First-principles data

Formula; System; Theory; Remark; Out-of-plane polarization in the film's middle as a share of the bulk's [%]
short-circuited Pt(111)/wurtzite AlN(0001)/Pt(111) capacitor; 8 cation planes thick, fcc Pt strained to fit the film, abrupt single-domain model, with 1/3 H added for each outermost cation at its top interface, polarized away from the top interface; r2SCAN+rVV10; "not checked against measurements; an electrode reconstructed"; 100
(001)-oriented ferroelectric PbTiO₃ film (P4mm) sandwiched between short-circuited nickel-terminated NiAl(001) electrodes; 16 cation planes thick, ending in TiO2 below and PbO above, CsCl-type NiAl strained to fit the film, abrupt single-domain model, polarized away from the top interface; r2SCAN+rVV10; "not checked against measurements; carriers spilled into the film in r2SCAN+rVV10, so barriers and fields reflect a pinned band edge, not the interface"; 67
short-circuited RuO₂(100)/Hf₀.₅Zr₀.₅O₂(001)/RuO₂(100) capacitor with a polar Pca2_1 film and O-terminated electrodes; 8 cation planes thick, ordered alloy, rutile RuO2 strained to fit the film, abrupt single-domain model, polarization counted from cubic fluorite, with 1/2 O removed for each outermost cation at its top interface, polarized away from the top interface; r2SCAN+rVV10; not checked against measurements; 95
wurtzite-type Al₀.₆₇Sc₀.₃₃N(0001) capacitor with Ti-terminated TiN(111) electrodes at zero bias; 8 cation planes thick, ordered alloy with zigzag chains of the rarer cation, rock-salt TiN strained to fit the film, single domain, with Al in place of the metal of the electrode's first plane at its top interface, polarized toward the top interface; r2SCAN+rVV10; "not checked against measurements; the electrode is strained by up to 5.6%"; 105
orthorhombic (Pca2_1) ZrO₂(001) ferroelectric capacitor with Mo(110) electrodes at zero bias; 8 cation planes thick, bcc Mo strained to fit the film, abrupt single-domain model, polarization counted from cubic fluorite, with 1/2 O removed for each outermost cation at its top interface, polarized toward the top interface; r2SCAN+rVV10; not checked against measurements; 92
short-circuited TiN(111)/Hf₀.₅Zr₀.₅O₂(001)/TiN(111) capacitor with a polar Pca2_1 film and Ti-terminated electrodes; 8 cation planes thick, ordered alloy, rock-salt TiN strained to fit the film, abrupt single-domain model, polarization counted from cubic fluorite, with Pt in place of the metal of the electrode's first plane at its top interface, polarized away from the top interface; r2SCAN+rVV10; "not checked against measurements; an electrode reconstructed; the film became distorted at an interface"; 54
a shorted capacitor of wurtzite Ga0.67Sc0.33N (0001) between Hf(0001) electrodes; 8 cation planes thick, ordered alloy with zigzag chains of the rarer cation, hcp Hf strained to fit the film, single domain; r2SCAN+rVV10; "not checked against measurements; an interface reacted"; 102
orthorhombic (Pca2_1) Hf₀.₅Zr₀.₅O₂(001) ferroelectric capacitor with Mo(110) electrodes at zero bias; 8 cation planes thick, ordered alloy, bcc Mo strained to fit the film, abrupt single-domain model, polarization counted from cubic fluorite, with Ta in place of the metal of the electrode's first plane at its top interface, polarized away from the top interface; r2SCAN+rVV10; not checked against measurements; 102
shorted capacitor of wurtzite Al0.67Sc0.33N (0001) on Mo(110) and under Ru(0001); 8 cation planes thick, ordered alloy with zigzag chains of the rarer cation, bcc Mo and hcp Ru strained to fit the film, abrupt single-domain model, polarized away from the top interface; r2SCAN+rVV10; not checked against measurements; 99
a shorted capacitor of wurtzite Al0.67Sc0.33N (0001) between W(110) electrodes; 8 cation planes thick, ordered alloy with zigzag chains of the rarer cation, bcc W strained to fit the film, abrupt single-domain model, with 1 N added for each outermost cation at its top interface, polarized toward the top interface; r2SCAN+rVV10; not checked against measurements; 105